Computed values

When Al8Te3Se3S2 (Pm) is calculated with PET-MAD-S 1.6+D3(BJ) (machine-learned potential), the volume is 26.6 Å³ per atom.
When Ni$_{2}$CoSi$_{6}$ (Immm) (-1.5% biaxial strain in (001), no Poisson relaxation) is calculated with MACE-MPA-0 (machine-learned potential), the energy relative to the unstrained cell is 8.399 meV/atom and the mean in-plane stress, positive in tension is -7.151 GPa.